DFT results

At the DFT-r2SCAN level, the orthorhombic Al5Ir6Mn(010) surface (Cmmm) (terminated by Ir2Al2 over MnIr2Al) shows a work function φ of 5.13 eV.

At the DFT-r2SCAN level, the (10-1) surface of Mg2V4O9 (C2/c) (ending in 2 O over O) shows a work function φ of 3.81 eV.

According to DFT-r2SCAN, the CsCl-type PdMg(110) surface (terminated by PdMg over PdMg) has a work function φ of 4.12 eV.

According to DFT-r2SCAN, the orthorhombic Cu3Pt2La(001) surface (Cmmm) (terminated by a half layer of LaCu2 over Pt2Cu) has a work function φ of 3.42 eV.

At the DFT-r2SCAN level, the rhombohedral Al8C3N4(0001) surface (R-3m) (terminated by Al over C) shows a work function φ of 3.70 eV.

At the DFT-r2SCAN level, the tetragonal Sn2PdRuNb2(101) surface (I-42d) (terminated by a half layer of NbSn over Pd) shows a work function φ of 4.25 eV.

According to DFT-r2SCAN, the hexagonal CuPtRhMg3Y3(11-20) surface (P-6) (terminated by a half layer of Mg over 2 Mg) has a work function φ of 3.30 eV.

At the DFT-r2SCAN level, the orthorhombic In2Ca2SrGe(010) surface (Cmcm) (terminated by Sr over 2 Ca) shows a work function φ of 2.74 eV.

At the DFT-r2SCAN level, the (001) surface of Nd3Pt7Sb4 (C2/m) (ending in half a plane of Pt over Pt and NdPt) shows a work function φ of 4.01 eV.

At the DFT-r2SCAN level, the rhombohedral Al6PtLa2Si4(10-14) surface (R-3m) (terminated by Si over LaAl2) shows a work function φ of 3.90 eV.

According to DFT-r2SCAN, the cubic BiAg3O4(111) surface (P-43n) (terminated by O over 3 Ag) has a work function φ of 5.28 eV.

According to DFT-r2SCAN, the hexagonal SnCuLa(10-10) surface (P63/mmc) (terminated by a half layer of La over CuSn) has a work function φ of 1.99 eV.

At the DFT-r2SCAN level, the cubic ZnCu3(110) surface (Pm-3m) (terminated by a half layer of Cu over CuZn) shows a work function φ of 4.50 eV.

According to DFT-r2SCAN, the cubic ZnIrCoNb(100) surface (F-43m) (terminated by NbZn over CoIr) has a work function φ of 3.93 eV.

According to DFT-r2SCAN, the monoclinic ReMnSr2O6(10-1) surface (P21/c) (terminated by O over O and O) has a work function φ of 3.96 eV.

At the DFT-r2SCAN level, the (112) surface of LaPdIn5 (P4/mmm) (ending in 2 In over LaPdIn) shows a work function φ of 3.90 eV.

According to DFT-r2SCAN, the trigonal Ga2Pd3NiLa2(10-10) surface (P3m1) (terminated by LaPd2 over LaNiPd) has a work function φ of 3.24 eV.

At the DFT-r2SCAN level, the tetragonal Al2Pd5Y(103) surface (I4/mmm) (terminated by Al over Pd) shows a work function φ of 3.81 eV.

At the DFT-r2SCAN level, the A15 Ta3Sb(100) surface (terminated by Ta over Ta2Sb) shows a work function φ of 3.65 eV.

According to DFT-r2SCAN, the tetragonal Au2GdSi2(001) surface (I4/mmm) (terminated by 2 Au over Si) has a work function φ of 4.40 eV.

At the DFT-r2SCAN level, the rhombohedral Mo3S3I(10-11) surface (R-3) (terminated by S over I) shows a work function φ of 5.08 eV.

At the DFT-r2SCAN level, the tetragonal Ga2MgSc2(110) surface (P4/mbm) (terminated by Sc over Ga) shows a work function φ of 3.21 eV.

At the DFT-r2SCAN level, the tetragonal BiTiZr(110) surface (I4/mmm) (terminated by a half layer of Ti over ZrBi) shows a work function φ of 3.24 eV.

At the DFT-r2SCAN level, the tetragonal AlMgCa6(101) surface (I4/mmm) (terminated by Ca over Mg) shows a work function φ of 2.98 eV.